- GeS (R3m, #160), Bi<sub>Ge</sub> center, under -3% of biaxial strain in the (0001) plane, 1 in 16: PET-OMat-S (machine-learned potential) ΔE<sub>sub</sub> 0.50 eV
- ordered AlP<sub>0.75</sub>As<sub>0.25</sub> (R3m, #160), Ge<sub>As</sub> center, 1 in 4: PET-OMAD-S (machine-learned potential) ΔE<sub>sub</sub> 1.74 eV
- mitrofanovite Pt<sub>3</sub>Te<sub>4</sub>, Br<sub>Te</sub> center (site 2 of 2), 1 in 16: MACE-MPA-0 (machine-learned potential) (remark: doubtful: it includes the strain energy of another functional's geometry) ΔE<sub>sub</sub> 0.35 eV
- AuInSb<sub>2</sub> (R3m, #160), Mg<sub>In</sub> center, 1 in 7: PBE ΔE<sub>sub</sub> 0.21 eV
- ordered Si<sub>0.5</sub>Sn<sub>0.5</sub> (P1, #1), Al<sub>Si</sub> center (site 4 of 4), 1 in 16: PET-MAD-S 1.6 (machine-learned potential) ΔE<sub>sub</sub> -0.12 eV
- W2B (I4/mcm), Ta substituting for W, 1 in 16: r2SCAN+SOC (remark: doubtful: it includes the strain energy of another functional's geometry) ΔE<sub>sub</sub> -0.65 eV
- AgAlCl<sub>6</sub>Cs<sub>2</sub> (Fm-3m, #225), Sn<sub>Al</sub> center, 1 in 4: PBEsol ΔE<sub>sub</sub> 2.22 eV
- BAlSb2 (R3m), Zn substituting for B, 1 in 7: r2SCAN+SOC (remark: doubtful: it includes the strain energy of another functional's geometry) ΔE<sub>sub</sub> -1.81 eV
- Si<sub>4</sub>TaTi<sub>3</sub> (Pmmm, #47), Mg<sub>Ti</sub> center (site 1 of 3), 1 in 12: PBE ΔE<sub>sub</sub> 1.67 eV
- Pt2S3Te (P3m1), N substituting for S (site 2 of 3), 1 in 12: PBE+D3(BJ) ΔE<sub>sub</sub> 3.61 eV
- S<sub>4</sub>SnZr (P2/m, #10), Te<sub>S</sub> center (next to 1 Sn and 2 Zr), 1 in 16: SevenNet-0+D3(BJ) (machine-learned potential) ΔE<sub>sub</sub> 0.84 eV
- Bi<sub>4</sub>LaLi<sub>6</sub>Y (P2/m, #10), Ge<sub>Bi</sub> center (next to 2 La, 7 Li and 1 Y), 1 in 8: PBE ΔE<sub>sub</sub> 0.70 eV